Simulation summary

amorphous InGaZnO4 cooled from the melt at 3 K/ps, O atom (bonded to 1 In, 1 Ga and 1 Zn at 1.83 to 2.07 Å), defect-free, quenched sample 8; r2SCAN with semicore states (remark: such values missed their lab check; a learned potential made the glass; the sign means little, as η is near 1); ¹⁷O QCC (C_Q) 2.98 MHz